DFT results

| formula | space group | case | method | result |
|---|---|---|---|---|
| CaGaPt2Si | P4/nmm | - | TM | near-Fermi-level density of states (DOS, window half-width ≈ 0.2 eV) 0.560 states/eV per atom |
| WMoGe4 | P4/mmm | (110) surface, 9.3 Å film | HSEsol | near-Fermi-level density of states (DOS, window half-width ≈ 0.2 eV) 0.447 states/eV per atom |
| Ca2Ge3Pd6 | P-62m | (10-10) surface, 12.6 Å thin film | r²SCAN+SOC | near-Fermi-level density of states (DOS, window half-width ≈ 0.2 eV) 0.435 states/eV per atom |
| Ag3Cu7 | P4/mmm | (1 0 1) surface, 8.4 Å thin film | DFT-PBEsol | WF 4.46 eV |
| AuBaO2 | R-3m | (11-20) surface, 8.4 Å thin film | DFT-r2SCAN | near-Fermi-level density of states (DOS, window half-width ≈ 0.2 eV) 1.641 states/eV per atom |
| BiGaSe3 | P21/m | - | DFT-HSE06 | calculated bandgap energy 1.05 eV |
| Sr4Al3In | Pm | - | WC | formation energy per atom -0.24 eV atom⁻¹ |
| V5Ge | Cmmm | (100) surface, 8.2 Å film | DFT-r2SCAN | surface formation energy 2.51 J m-2 |
| Ti2V4W3 | P-3m1 | - | HSEsol | near-Fermi-level density of states (DOS, window half-width ≈ 0.2 eV) 1.154 states/eV per atom |
| FeGa2Ir3 | P4/mmm | - | DFT-PBEsol | near-Fermi-level density of states (DOS, window half-width ≈ 0.2 eV) 0.481 states/eV per atom; spin polarisation near the Fermi level -49.17 %; GH 82.43 GPa; Hill-averaged Young's modulus 222.9 GPa; C11 315.1 GPa; C12 211.8 GPa |
| stannite Cu2SiTe4Zn | I-42m | carbon atom occupying a silicon lattice site, substitution level 1/5 | GW (G0W0 from r²SCAN) | calculated electronic gap between occupied and empty levels 0.468 eV |
| La5RuTe4 | I4/m | (001) surface, 9.6 Å film | DFT-PBEsol | WF 3.27 eV |